| formula | theory | remark | result |
|---|---|---|---|
| isolated Co adatom at the B-type step (triangular microfacet) on Zn(0001) | transition-state theory on PBEsol | the same calculation in r2SCAN+rVV10 missed its lab check on barriers; the adatom is metastable, as it's lower once it enters or rearranges the surface; probably depends on the cell's size; the prefactor is assumed, and may be tenfold off | rate constant k(25 °C) per path for terrace hops 1.3e+06 s⁻¹; rate constant k(100 °C) per path for terrace hops 3.6e+07 s⁻¹; rate constant k(250 °C) per path for terrace hops 1.7e+09 s⁻¹; rate constant k(400 °C) per path for terrace hops 1.5e+10 s⁻¹ |
| isolated Sb adatom at the B-type step (triangular microfacet) on Pt(111) | transition-state theory on PBEsol | the same calculation in r2SCAN+rVV10 missed its lab check on barriers | rate constant k(25 °C) per path for terrace hops 1.5e+07 s⁻¹; rate constant k(100 °C) per path for terrace hops 1.6e+08 s⁻¹; rate constant k(250 °C) per path for terrace hops 2.6e+09 s⁻¹; rate constant k(400 °C) per path for terrace hops 1.2e+10 s⁻¹ |
| lone Hf adatom at a step of Rh(100) whose edge runs along a close-packed row | transition-state theory on PBEsol | the same calculation in r2SCAN+rVV10 missed its lab check on barriers | rate constant k(25 °C) per path for terrace hops 1.2e-05 s⁻¹; rate constant k(100 °C) per path for terrace hops 0.033 s⁻¹; rate constant k(250 °C) per path for terrace hops 290 s⁻¹; rate constant k(400 °C) per path for terrace hops 44000 s⁻¹ |
| a single Zn adatom at a B step (with a triangular microfacet) of Pd(111) | transition-state theory on r2SCAN+rVV10 with PBEsol's prefactor | this method missed its lab check on barriers; the slab's magnetism may be an artefact | rate constant k(25 °C) per path for terrace hops 1.1e+10 s⁻¹; rate constant k(100 °C) per path for terrace hops 3.3e+10 s⁻¹ |
| lone Pd adatom at a square-microfaceted A step on Cu(111) | transition-state theory on RPBE with r2SCAN+rVV10's prefactor | the same calculation in r2SCAN+rVV10 missed its lab check on barriers; only a scale, as the barrier is under 3 kT | rate constant k(25 °C) per path for terrace hops 2.5e+11 s⁻¹; rate constant k(100 °C) per path for terrace hops 3.8e+11 s⁻¹; rate constant k(250 °C) per path for terrace hops 5.9e+11 s⁻¹; rate constant k(400 °C) per path for terrace hops 7.6e+11 s⁻¹ |
| lone In adatom at a step of Ag(100) whose edge runs along a close-packed row | transition-state theory on PBEsol with r2SCAN+rVV10's prefactor | the same calculation in r2SCAN+rVV10 missed its lab check on barriers | rate constant k(25 °C) per path for terrace hops 1.2e+06 s⁻¹; rate constant k(100 °C) per path for terrace hops 2.2e+07 s⁻¹; rate constant k(250 °C) per path for terrace hops 6.1e+08 s⁻¹; rate constant k(400 °C) per path for terrace hops 3.8e+09 s⁻¹ |
| lone Mn adatom at a step of Ta(110) whose edge runs along a close-packed row | transition-state theory on PBEsol | the same calculation in r2SCAN+rVV10 missed its lab check on barriers; functionals disagree on its spin | rate constant k(25 °C) per path for terrace hops 2e+06 s⁻¹; rate constant k(100 °C) per path for terrace hops 3.3e+07 s⁻¹; rate constant k(250 °C) per path for terrace hops 8.2e+08 s⁻¹; rate constant k(400 °C) per path for terrace hops 4.9e+09 s⁻¹ |